DFT results

We ran rev-vdW-DF2 on a neutral B vacancy (site 3 of 5) in LiB6C in Amm2 (64-atom cell) and found that its theoretical width of the largest electronic gap close to EF is 0.218 eV and its theoretical HOMO-LUMO gap is 0.000 eV.
When V substituting for Ti (site 2 of 2) in Bi2Ti4O11 in C2/m (1 in 8) is calculated with LDA+U (remark: doubtful), the theoretical width of the largest electronic gap close to EF is 1.599 eV. In experiments on undoped Bi2Ti4O11 (monoclinic, C2/c), the optical gap is 3.24 eV (powder, UV-Vis diffuse reflectance).